Computed values

1. Co<sub>4</sub>ReY [F-43m]: BEEF-vdW net spin moment 1.30 μB/atom
2. IrRuMoO<sub>6</sub> [P3m1], (0001) plane strained biaxially by -1.2%: r²SCAN DOS within ~0.2 eV of E<sub>F</sub> 0.289 states/eV per atom, degree of spin polarisation around E<sub>F</sub> 7.37 %, highest spin moment of any atom 1.741 Bohr magnetons, energy difference ΔE with respect to the unstrained lattice 5.095 meV per atom, average in-plane stress (tensile positive) -6.414 GPa
3. IrMnSrAs<sub>2</sub> [F222], uniaxially strained by -0.8% along [001]: PBEsol DOS within ~0.4 eV of E<sub>F</sub> 0.544 states/eV per atom, highest spin moment of any atom 2.428 Bohr magnetons, energy difference ΔE with respect to the unstrained lattice 0.193 meV per atom, stress along the uniaxial loading direction (positive for tension) -0.361 GPa
4. Cu<sub>2</sub>AgSbSe<sub>4</sub> [I-42m]: r²SCAN cell volume per atom 24.2 Å3/atom
5. BiSc<sub>2</sub>SbSe<sub>6</sub> [Cm], +4.5% shear, axes [001] and [010]: MACE-MPA-0+D3(BJ) (machine-learned potential) energy difference ΔE with respect to the unstrained lattice 4.242 meV per atom, τ<sub>shear</sub> 1.202 GPa
6. AlFe<sub>7</sub> [Fm-3m], at the lattice parameters of Ni<sub>7</sub>Al: SevenNet-0 (machine-learned potential) second-order elastic constant C<sub>11</sub> -3.88 GPa, second-order elastic constant C<sub>12</sub> 0.96 GPa, second-order elastic constant C<sub>44</sub> 125.3 GPa
7. InScK<sub>2</sub>O<sub>4</sub> [P-6m2], (0001) plane strained biaxially by +2%: HSE06 theoretical E<sub>g</sub> 3.76 eV
8. PtNiTa [C2/m], 6 GPa: r²SCAN theoretical E<sub>g</sub> 0.00 eV